When gaseous Mg(NH2)(OiPr)⁻ (doublet, anion of: amido(isopropoxo)magnesium) is calculated with ωB97X-D3(BJ), the zero point energy (ZPE) is 3.277 eV. We ran ωB97X-D3(BJ) on gaseous SnF(OH)2 (name: fluorodihydroxotin) and found that its zero point energy (ZPE) is 0.747 eV, its lowest harmonic frequency is 66 cm^-1 and its harmonic wavenumber of the highest-frequency mode is 3871 cm^-1. When gaseous V(OMe)4 (name: tetramethoxovanadium) is calculated with ωB97X-D3(BJ), the zero point energy (ZPE) is 4.575 eV. When gaseous WH⁻ (quintet, anion of: tungsten monohydride) is calculated with ωB97X-D3(BJ), the zero point energy (ZPE) is 0.102 eV and the harmonic vibrational wavenumber is 1642 cm^-1. When gaseous Mg(allyl)⁺ (singlet, cation of: (allyl)magnesium) is calculated with ωB97X-D3(BJ), the zero point energy (ZPE) is 1.874 eV. When gaseous Ir(NMe2)2 (name: bis(dimethylamido)iridium) is calculated with ωB97X-D3(BJ), the zero point energy (ZPE) is 4.503 eV. We ran ωB97X-D3(BJ) on gaseous WO2S⁻ (doublet, anion of: dioxosulfidotungsten) and found that its zero point energy (ZPE) is 0.187 eV. When gaseous RhCp(C2H4)⁻ (doublet, anion of: (cyclopentadienyl)(ethylene)rhodium) is calculated with ωB97X-D3(BJ), the zero point energy (ZPE) is 3.666 eV. We ran ωB97X-D3(BJ) on gaseous BrF2⁻ (singlet, anion of: bromine difluoride) and found that its zero point energy (ZPE) is 0.082 eV. We ran ωB97X-D3(BJ) on gaseous GeF3(NH2) (name: aminotrifluorogermane) and found that its zero point energy (ZPE) is 0.903 eV, its lowest harmonic frequency is 80 cm^-1 and its harmonic wavenumber of the highest-frequency mode is 3690 cm^-1. We ran ωB97X-D3(BJ) on gaseous InCpCl2⁺ (doublet, rearranged, cation of: dichloro(cyclopentadienyl)indium) and found that its zero point energy (ZPE) is 2.311 eV. When gaseous GeH3(OiPr)⁻ (doublet, anion of: isopropoxygermane) is calculated with ωB97X-D3(BJ) (remark: the ion is at best metastable), the zero point energy (ZPE) is 3.186 eV. When gaseous SnMe2Br (name: bromodimethyltin) is calculated with ωB97X-D3(BJ), the zero point energy (ZPE) is 1.980 eV. We ran ωB97X-D3(BJ) on gaseous AlMe3(thf) (name: trimethyl(tetrahydrofuran)aluminium) and found that its zero point energy (ZPE) is 6.184 eV. When gaseous Co(C2Me2)(CO)(NO) (name: (2-butyne)(carbonyl)(nitrosyl)cobalt) is calculated with ωB97X-D3(BJ), the zero point energy (ZPE) is 2.792 eV. We ran ωB97X-D3(BJ) on gaseous InF2I⁺ (doublet, cation of: difluoroiodoindium) and found that its zero point energy (ZPE) is 0.112 eV. We ran ωB97X-D3(BJ) on gaseous HfEtCl3⁻ (doublet, anion of: trichloro(ethyl)hafnium) and found that its zero point energy (ZPE) is 1.807 eV. We ran ωB97X-D3(BJ) on gaseous TiCl3(NHtBu) (name: (tert-butylamido)trichlorotitanium) and found that its zero point energy (ZPE) is 3.897 eV. When gaseous SnMe3(CH2Ph)⁻ (doublet, anion of: (benzyl)trimethyltin) is calculated with ωB97X-D3(BJ) (remark: the ion is at best metastable), the zero point energy (ZPE) is 6.068 eV. When gaseous Ga(O2CH) (name: (formato)gallium) is calculated with ωB97X-D3(BJ), the zero point energy (ZPE) is 0.622 eV, the lowest harmonic frequency is 136 cm^-1 and the harmonic wavenumber of the highest-frequency mode is 3054 cm^-1. We ran ωB97X-D3(BJ) on gaseous Si(CH2tBu)F3 (name: trifluoro(neopentyl)silane) and found that its zero point energy (ZPE) is 4.375 eV. We ran ωB97X-D3(BJ) on gaseous SOCl2 (name: thionyl chloride) and found that its zero point energy (ZPE) is 0.199 eV. We ran ωB97X-D3(BJ) on gaseous IrMeF2⁻ (doublet, anion of: difluoro(methyl)iridium) and found that its zero point energy (ZPE) is 1.062 eV, its lowest harmonic frequency is 18 cm^-1 and its harmonic wavenumber of the highest-frequency mode is 3069 cm^-1. We ran ωB97X-D3(BJ) on gaseous Ti(OMe)⁺ (triplet, cation of: methoxotitanium) and found that its zero point energy (ZPE) is 1.131 eV, its lowest harmonic frequency is 137 cm^-1 and its harmonic wavenumber of the highest-frequency mode is 3179 cm^-1.